Computed values

PBEsol gives V₂FeGaN in P4/mmm (remark: without LO-TO splitting) a highest Γ-point phonon frequency of 693 1/cm. PBEsol gives RhNiTi2Al4 in Imm2 (remark: without LO-TO splitting) a highest Γ-point phonon frequency of 408 1/cm.